Formula; System; Functional; Remark; Log10 of the uptake rate on Ru(0001) over that on SiOCH (250 °C); Log10 of the uptake rate on Ru(0001) over that on SiOCH (350 °C)
bare Ru(0001) versus methylated amorphous SiO2 (a model of SiOCH), with 2.8 Si-CH3 and 1.4 OH per nm²; "initial uptake of bis(ethylcyclopentadienyl)ruthenium after the inhibitor trimethoxy(propyl)silane (100 Pa; a full layer wherever it stays), precursor at 10 Pa"; transition-state theory on optB88-vdW//r²SCAN+rVV10 (no better than guessing on published processes); "r2SCAN+rVV10 missed its lab check on sticking probabilities; first steps on ideal surfaces, not a film's selectivity; one patch of a glass that a learned potential made; the slab may have a lower form; this approach missed its lab check on selectivity; uptake on Ru(0001) is rough; uptake on SiOCH may be too high"; -0.4; -1.1